Simulation summary

Q: What does DFT-r2SCAN give for Fe on the B site in monoclinic Al7 B1 N8 in Cm, #8 (chemically ordered alloy)?
A: The unpaired electron count at charge +2 is 3, the unpaired electron count at charge +1 is 4, the unpaired electron count at charge 0 is 5, the unpaired electron count at charge -1 is 4, the on-site magnetic moment of Fe in the +2 charge state, integrated over the PAW sphere is 2.79 μ_B and the on-site magnetic moment of Fe in the +1 charge state, integrated over the PAW sphere is 3.40 μ_B.